DFT results

crystal	space group	case	functional	result
Ca2LaGa3O8	Pmc21	-	DFT-HSE06	magnetic moment 0.00 μB/atom
scandium tantalum oxide ScTa₃O₆	P6̄2m	-	DFT-r2SCAN	shear modulus 109 GPa; Young's modulus 274 GPa
chalcopyrite cadmium tin arsenide	-	-	r2SCAN+rVV10	volume 28.0 Å³/atom
yttrium indium nitride YIn₂N₃	Cmc2₁	-	DFT-r2SCAN	bulk modulus 130 GPa
copper titanate	P1̄	-	r2SCAN+U	magnetic moment 0.00 μB/atom
Sc₅C₂S₃	R3̄m	spin-orbit: if heavy	DFT-r2SCAN	resistivity at 300 K of a square wire 8 nm wide in r2SCAN, with any correction for spin-orbit coupling 50.1 μΩ cm
Li₆Os₈Ir₇ intermetallic	P3̄m1	-	DFT-r2SCAN	magnetic moment 0.00 μB/atom
scandium tungsten carbide ScW₂C₃	Immm	-	DFT-r2SCAN	magnetic moment 0.00 μB/atom
Bi3O3S	R-3	(01-12) surface	DFT-r2SCAN	surface energy 0.20 J/m2
lanthanum gallium nitride LaGaN₂	I4̄2d	-	DFT-HSE06	calculated least direct gap 3.20 eV
Te3Se	C2/m	-	r2SCAN+rVV10	spin polarisation of the current, negative for the minority spin 0.00 %; root-mean-square Fermi velocity 13.30 10⁵ m/s; lowest plasma frequency of any direction 6.11 eV; resistivity times mean free path 8.4 10⁻¹⁶ Ω m²; resistivity times mean free path, along the best axis 6.9 10⁻¹⁶ Ω m²; resistivity times mean free path, along the worst axis 14.6 10⁻¹⁶ Ω m²
Li2TiS3	Fddd	-	DFT-HSE06	calculated least direct gap 1.63 eV
Th₃PoO₈	Cm	(111) surface	DFT-r2SCAN	surface energy 0.89 J/m2
ordered In₀.₅Al₀.₅F₂	Pmc2₁	-	DFT-r2SCAN	magnetic moment 0.00 μB/atom
NaTaSiO5	C2/c	-	HSE06+D3	volume 11.9 Å³/atom
PbSn₂PoTe₂	Pnma	(100) surface	r2SCAN+rVV10	surface energy 0.23 J/m2